Compound & Space group & Case & Functional & Result \\
\hline
calcium lead telluride CaPbTe₂ & P4/mmm & - & r2SCAN+rVV10 & volume 33.2 Å³/atom \\
sodium manganese tin sulfide Na₂MnSnS₄ & I4̄ & - & HSE06 & magnetic moment per atom 0.00 μB per atom \\
scandium copper silicide ScCu₂Si₂ & I4/mmm & - & r2SCAN & formation energy -0.53 eV/atom \\
Rb2KAsBr6 & Fm-3m & - & AFQMC on cohesion (with the RPA's size correction) & AFQMC cohesive energy 2.748 eV/atom; correlation fraction of the cohesive energy (E_coh^corr/E_coh) 40 % \\
titanium vanadium oxide Ti₂VO₄ & Fdd2 & (010) surface & r2SCAN & surface energy 1.36 J m⁻² \\
hexagonal yttrium(III) hydroxide (123̄0) surface & P6₃/m & - & r2SCAN+rVV10 & surface energy 0.58 J m⁻² \\
intermetallic TaMn₂Pt₉ (111) surface & P4/mmm & - & r2SCAN & surface energy 2.04 J m⁻² \\
Al3Se & R-3m & - & r2SCAN & rigidity modulus 35 GPa; elastic modulus (E) 88 GPa \\